Calculations on CaAlSiN3 (space group Cc) with PBEsol yield a hole self-trapping energy by the polaron equations of 0.12 eV, a depth of the self-trapped hole's level by the polaron equations of 0.58 eV, a root-mean-square radius of the self-trapped hole of 3.5 Å, a largest move of an atom round the self-trapped hole of 0.10 Å, an electron self-trapping energy by the polaron equations of 0.00 eV and a depth of the self-trapped electron's level by the polaron equations of 0.00 eV.